DFT results

Task: estimate the rev-vdW-DF2 result for BiSbAs2Se2 (C2/m) (remark: doubtful: the cell and its end members may not have kept one structure).
Answer: energy relative to the composition-weighted average of BiAsSe and SbAsSe in their C2/m forms 2.435 meV atom⁻¹